According to r2SCAN+D3(BJ), CaBeZn$_2$S$_4$ [P3m1] has an enthalpy of formation of -1.2 eV/atom. At the SevenNet-0 (machine-learned potential) level, strontium gallate [P2$_1$/m] shows an enthalpy of formation of -2.2 eV/atom. At the OFR2 level, BaLa$_2$HfO$_6$ [R3] shows an enthalpy of formation of -3.4 eV/atom. According to DFT-LDA, Cd$_3$As$_2$O$_8$ [P$\bar{1}$] (remark: doubtful: it includes the strain energy of another functional's geometry) has an enthalpy of formation of -1.3 eV/atom. In experiments on Cd3As2O8 (phase not stated), the formation enthalpy is -1934.3 kJ/mol (298.15 K). At the r2SCAN meta-GGA level, Ta$_2$V$_3$Ni [R$\bar{3}$m] shows an enthalpy of formation of -0.2 eV/atom. At the r2SCAN+SOC level, CaAu$_2$As$_2$ [I4/mmm] (remark: doubtful: it includes the strain energy of another functional's geometry) shows an enthalpy of formation of -0.4 eV/atom. At the PBEsol+D3(BJ) level, CdPbSSe [P3m1] shows an enthalpy of formation of -0.4 eV/atom. According to r2SCAN meta-GGA, Rb3LuCl6 [R-3] has an enthalpy of formation of -2.4 eV/atom.